Calculated properties

Calculations on the reaction AsH3(g) + H* → AsH2* + H2(g) (exchange with a surface group; the two bonds swap partners) at a surface Ge atom on Ge(111):H (cell cross-section 1.25 nm² parallel to the surface) with HSE06-D3(BJ)//r2SCAN+rVV10 (remark: not checked against measurements) yield an activation energy from the adsorbed state of 1.81 eV, a relative energy of the transition state (zero = separated reactants) of 1.56 eV, a reverse activation barrier measured from the adsorbed final state of 2.26 eV and an overall activation energy, largest rise from any state to a later one, with desorption included of 1.81 eV.
Calculations on H interstitial defect in a low-density amorphous InGaZnO4 network (4.75 g cm⁻³) (charge -1, H bonded to an O whose neighbours are Zn at 2.08 Å, In at 2.20 Å, In at 2.21 Å, next O at 2.32 Å from the H) with DFT-r2SCAN (remark: a learned potential made the glass; this method's wavenumbers just missed their lab check) yield an O-H stretching vibration wavenumber without anharmonic correction of 3578 1/cm, an O-H bond length of 0.975 Å and a net atomic charge of H from Bader analysis of 0.60 e.
Calculations on the pre-reaction complex for the gas-phase reaction CH3CH2SH + Si(O)(OSiH3)2 → Si(OH)(OSiH3)2(SCH2CH3) (singlet; second reactant: a molecular model of a silanone, which is an Si=O; surface modeled: silica) with PW6B95-D3(BJ)//ωB97X-D3(BJ) (remark: not checked against measurements) yield a 298 K enthalpy referenced to the isolated reactants of -86.5 kJ/mol.
With PBEsol on HSE06 geometries, we obtain for a Hf atom occupying a Si lattice site (Hf_{Si}) in beta-silicon nitride (charge -1, spin 1/2, about Cs symmetry, nucleus: Si with 4 N at 1.67 to 1.74 Å, 3.24 Å from the atom with the most spin) (remark: the isotropic part lacks core polarization) a ²⁹Si a_iso of -14.0 MHz and an A_dip(²⁹Si) (A∥ = A_iso + 2A_dip) of -1.18 MHz.